First-principles data

We ran LDA on Hf3Te2 [I4/mmm] and found that its volume is 23.2 Å³/atom.
We ran r²SCAN+rVV10 on SrMn2As2 [I4/mmm] (at 0.5 GPa) and found that its magnetic moment is 0.00 μB/atom.
When BaTaBiO6 [P312] is calculated with r²SCAN+D3(BJ)-ATM, the lowest optical phonon at the zone centre (negative if imaginary) is 62.01 cm⁻¹, the mean electronic relative permittivity is 4.183, the long-wavelength refractive index (mean over directions) is 2.045 and the birefringence (extraordinary less ordinary index) is -0.407.
We ran BEEF-vdW on orthorhombic ScZr2N3 [#71] and found that its density of states within about 0.2 eV of the Fermi level is 0.273 states/eV per atom.